Calculated properties

PBEsol predicts that Cu in place of Ni at the Σ = 5 (210) symmetric tilt grain boundary (tilt axis [001]) in fluorite NiSi2 (solute coverage of one atom per 1.30 nm²) (remark: not checked against measurements) has a segregation energy at the most stable site, relative to a substitutional site in bulk NiSi2 (negative = favorable segregation) of -1.08 eV. r2SCAN gives the Mg-B pair (MgSi–BC) in 4H-carborundum (No. 186) (4H stacking, q = -1, on lattice sites C (4 × Si, d = 1.89 Å) and Si (4 × C, d = 1.89–1.90 Å)) (remark: such values missed their lab check; the frozen core may make Si's shifts 10 to 20% too large) an initial-state Si 2p core-level binding energy shift relative to the pristine crystal for an atom 2.3 Å from the defect center of -0.71 eV, an initial-state Si 2p core-level shift (CLS) in binding energy vs. pristine bulk, mean over 2 atoms 2.4 Å from the defect centre of -0.72 eV, an initial-state Si 2p core-level shift (CLS) in binding energy vs. pristine bulk, mean over 2 atoms 3.3 Å from the defect centre of -0.59 eV, an initial-state Si 2p core-level shift (CLS) in binding energy vs. pristine bulk, mean over 2 atoms 3.8 Å from the defect centre of -0.55 eV and an initial-state Si 2p core-level shift (CLS) in binding energy vs. pristine bulk, mean over 2 atoms 4.0 Å from the defect centre of -0.51 eV. r2SCAN predicts that an O atom (bonded to 1 In and 2 Ga; 3.89 Å from the defect) at interstitial H (charge +1; as a hydroxyl; nearest metals In at 2.7 Å, In at 2.7 Å, In at 2.8 Å, Ga at 3.0 Å and Ga at 3.4 Å) in a-InGaO (In:Ga = 1:1) (remark: not checked against measurements; a learned potential made the glass; without the cell's charged background, about 0.2 eV higher per unit of positive charge; with the core hole its sign may differ) has an initial-state O 1s core-level binding energy shift relative to the O average in the defect-free film of 0.46 eV and an initial-state contribution to the O 1s binding energy shift, referenced to the same atom with no defect present of 0.06 eV. RPBE//rev-vdW-DF2 predicts that the reaction CH3NH2* → CH3NH* + H* on Al-terminated Ni2Al3(10-11) has a forward barrier Ea,fwd, referenced to the adsorbed reactant of 0.89 eV and an energy of the activated complex relative to the reactant in the gas phase of 0.09 eV.